{"compound": "C4 Ge1 Si3 Sn2", "space_group": "P3m1, #156", "method": "r²SCAN", "N(E) within ~0.2 eV of EF [states/eV per atom]": 0.089}
{"compound": "CuTe (copper telluride)", "space_group": "R3m, #160", "method": "r²SCAN", "N(E) within ~0.2 eV of EF [states/eV per atom]": 0.650}
{"compound": "CaLaNi intermetallic", "space_group": "Cmcm, #63", "method": "r2SCAN+rVV10", "N(E) within ~0.2 eV of EF [states/eV per atom]": 0.827}
{"compound": "ScTiMo4 intermetallic", "space_group": "F-43m, #216", "system": "on the lattice of ScHfMo4", "method": "optB88-vdW", "N(E) within ~0.2 eV of EF [states/eV per atom]": 0.840}
{"compound": "C1 Sb1 Sc2", "space_group": "P63/mmc, #194", "method": "WC", "N(E) within ~0.2 eV of EF [states/eV per atom]": 0.293}
{"compound": "Ag3Sb (silver antimonide)", "space_group": "Pmmn, #59", "system": "+0.75% biaxial strain in the (010) plane", "method": "MS0", "N(E) within ~0.2 eV of EF [states/eV per atom]": 0.207, "strain energy Es [meV per atom]": 0.419, "average of the two in-plane principal stresses (tension taken as positive) [GPa]": 0.976}
{"compound": "B1 InSe", "system": "+2.25% biaxial strain in the (001) plane", "method": "TPSS", "N(E) within ~0.2 eV of EF [states/eV per atom]": 0.476, "⟨vF⟩ [10⁵ m/s]": 8.202}
{"compound": "Na5Sn2 intermetallic", "space_group": "R-3m, #166", "method": "GGA-PBEsol", "N(E) within ~0.2 eV of EF [states/eV per atom]": 0.258}